DFT results

At the r2SCAN level, HfNiH3 [Cmcm, no. 63] shows a formation energy from the elements of -0.43 eV/atom.